DFT results

Compound & Space group & Functional & ε∞ & Ionic permittivity & Refractive index n & Birefringence δ & Reflectance R (hν < Eg) & Electronic part of the polarisability (αel) [Å³ per formula unit] \\
\hline
Sr4PtZr3O12 & P-1 & r²SCAN & 4.75 & 23.0 & 2.18 & 0.014 & 0.138 & 35.7 \\